Compound & Symmetry & Case & Functional & Remark & Result \\
\hline
wurtzite GaN & - & defect pair of a gallium vacancy defect and boron on the gallium site (Vac$_{Ga}$–B$_{Ga}$), charge 0, C1 symmetry, local vibrational mode: the 3rd highest of 6, in a phonon gap & r²SCAN & the ground state's spin is unsure & mode kinetic energy fraction on N at 1.65 Å from the defect B atom (higher value of 2 such neighbors) 0.20; normalized kinetic energy distribution (KED) weight in the mode for a neighboring N atom 1.59 Å away from the defect's B 0.18; KE(N)/KE(mode) for N at 1.65 Å from defect B (lower ratio of 2 such atoms) 0.17; fraction of the mode's kinetic energy localized on the defect's B atom 0.15; normalized kinetic energy distribution (KED) weight in the mode for a neighboring N atom 1.67 Å away from the defect's B 0.15 \\
hexagonal La2O3 & P-3m1 & N on O's site next to a vacancy of La, charge +4, at a 4-fold site of O, C1 symmetry, local vibrational mode: the highest of 6 & r²SCAN & - & fraction of the mode's kinetic energy localized on the defect's N atom 0.71; mode kinetic energy fraction on O at 1.24 Å from the defect N atom (higher value of 2 such neighbors) 0.15; KE(O)/KE(mode) for O at 1.24 Å from defect N (lower ratio of 2 such atoms) 0.14; angle of the mode eigenvector to the crystallographic c axis at the defect's nitrogen atom 86 deg \\
zinc-blende InP & F$\bar{4}$3m & defect pair of silicon on the indium site and oxygen on the phosphorus site (Si$_{In}$–O$_{P}$), charge 0, Cs symmetry, local vibrational mode: the 5th highest of 8, mostly of atoms other than the defect's O and Si, in a phonon gap & r²SCAN & - & fraction of the mode's kinetic energy on a P atom 2.40 Å from the defect's Si atom 0.24; mode KE fraction on one P at 2.30 Å from defect Si (higher of 2 values) 0.08; fraction of the mode's kinetic energy on a nearby P atom 0.08; fraction of the mode's kinetic energy localized on the defect's O atom 0.05; kinetic energy fraction of the mode localized on the smaller contributor of the 2 P neighbors at 2.30 Å from the defect Si 0.03; fraction of the mode's kinetic energy localized on the defect's Si atom 0.03 \\